Computed values

DFT (r2SCAN) predicts that an O atom (bonded to 1 In and 3 Zn; 2.96 Å from the defect) at an O vacancy (charge 0; the missing O was bonded to 3 In; nearest metals In at 1.9 Å, In at 2.0 Å, In at 2.1 Å, Zn at 2.9 Å and Ga at 3.4 Å) in amorphous phase of InGaZnO4 (3 K/ps quench) (remark: not checked against measurements; a learned potential made the glass; with the core hole its sign may differ) has an initial-state O 1s binding-energy shift (relative to its element's mean in the defect-free film) of 0.10 eV and an initial-state O 1s binding-energy shift (relative to the same atom without the defect) of 0.43 eV.